## TiSi2 in Cmcm, cadmium in an interstitial position
r2SCAN results
remark: not checked against measurements; it pushes an atom of Si off its site
solution energy of Cd relative to bulk Cd: 5.69 eV

## interstitial Tl in amorphous Al2O3, total cell charge 0, mean over cells of the lowest-energy site
DD-PBE0 on r2SCAN geometries results
remark: not checked against measurements; a learned potential made the glass; charge or spin leaves the guest in some cells; an electronic state is unsure
solution energy relative to an isolated Tl atom: 1.09 eV

## ScAl in Pm-3m, beryllium at the aluminum position, chemical potentials bounded by the elemental phases or spontaneous vacancy formation, competing compounds not considered
r2SCAN results
remark: not checked against measurements
defect formation energy of dissolved Be, Sc-rich chemical potentials, bulk Be reference: -0.23 eV
defect formation energy of dissolved Be, Al-rich chemical potentials, bulk Be reference: 0.75 eV

## WSi2 in I4/mmm, helium in an interstitial position, lowest-energy site, He coordinated by 4 Si, relative to He gas
RPBE on rescaled r2SCAN geometries results
remark: not checked against measurements
energy of solution ΔE_sol (ZPE not included): 5.65 eV
dissolution energy with r2SCAN zero-point correction: 5.80 eV